Computed values

DFT-r2SCAN gives PtCuAl [P3̄m1, no. 164] a lattice constant a of 4.252 Å and a lattice constant c of 5.223 Å.